| Formula | Space group | System | lab value | Theory | Remark | Result |
|---|---|---|---|---|---|---|
| Nd2CuO4 | I4/mmm | - | - | DFT-PBEsol | - | formation energy per atom -2.71 eV/atom |
| silica | I4_1/amd | at 4 GPa | - | DFT-PBEsol | doubtful | H − H(P41212) 18.65 meV per atom |
| fluorite-type cobalt disilicide | Fm-3m | - | formation enthalpy = -24.6 kcal/mol (298 K) | SCAN | doubtful: it includes the strain energy of another functional's geometry | formation energy per atom -0.40 eV/atom |
| Na2La2SbCl5 | I4/mmm | at 2 GPa | - | SevenNet-l3i5+D3(BJ) (machine-learned potential) | - | average volume per atom 31.0 Å^3/atom |
| CsBiF4 | R-3m | - | - | GW (G0W0 from PBE) | - | calculated lowest direct band-gap energy E_dir 7.083 eV |
| ordered Ge0.5Si0.5O2 | P321 | at 6 GPa | - | rigid-ion Morse (force field) | - | average volume per atom 16.0 Å^3/atom |
| InGa3Sb4 | R3m | at 4 GPa | - | DFT-PBE | - | volumetric change -7.616 % |
| PbSi2CGe2 | P3m1 | +1.6% (0001) biaxial strain, out-of-plane dimension fixed | - | DFT (LDA) | - | density of states N(E) averaged over approximately EF ± 0.2 eV 0.253 states/eV per atom |
| lithium thioindate | P3m1 | - | - | DFT (LDA) | - | formation energy per atom -0.99 eV/atom |
| Ge5Sn7 | P3m1 | - | - | GFN1-xTB (tight binding) | - | VRH shear modulus G 13.09 GPa; isotropic Young's modulus in the Voigt–Reuss–Hill (VRH) scheme 36.47 GPa; c11 66.52 GPa; c12 51.31 GPa; c13 44.58 GPa; c33 104.5 GPa |
| Ga3AlP3As | Cm | +3% (001) biaxial strain, out-of-plane dimension fixed | - | GFN1-xTB (tight binding) | - | energy relative to the unstrained structure 18.27 meV per atom; average in-plane stress (tensile positive) 4.060 GPa |
| InAg3O2 | Cmce | - | - | DFT-PBEsol | doubtful | unit cell dimension c 9.113 Å |
| RbFeTe2 | C2/c | - | - | PET-OMat-S (machine-learned potential) | - | lowest optical-branch frequency at the BZ center (negative for an imaginary mode) 33.89 cm⁻¹ |
| Hg2Zn6S7Se | P3m1 | +2% (11-20) biaxial strain, out-of-plane dimension fixed | - | PBE+U | - | calculated energy band gap 0.68 eV |
| CdHgAsCl | P3m1 | - | - | AM05 | - | formation energy per atom -0.22 eV/atom |
| ordered Ge2.5Si0.5C | R3m | (0001) plane strained biaxially by +1% | - | DFT-PBEsol | - | density of states N(E) averaged over approximately EF ± 0.2 eV 0.097 states/eV per atom |